crystal, space group, theory, minimum direct gap minus fundamental gap from HSE06 with spin-orbit coupling [eV], decrease in the HSE06 bandgap on including SOC [eV]
PbGe3S4, No. 6, HSE06 with spin-orbit coupling, 0.54, 0.32
KP8, No. 1, HSE06 with spin-orbit coupling, 0.03, 0.00
NbAgSe2, No. 194, HSE06 with spin-orbit coupling, 0.55, 0.01
TiZnAg2S4, No. 82, HSE06 with spin-orbit coupling, 0.46, 0.01
2H-TaLiSe2, -, HSE06 with spin-orbit coupling, 0.56, 0.04
HgSb4Se7, C2/m, HSE06 with spin-orbit coupling, 0.00, 0.13
In4HgP4S, No. 160, HSE06 with spin-orbit coupling, 0.00, 0.05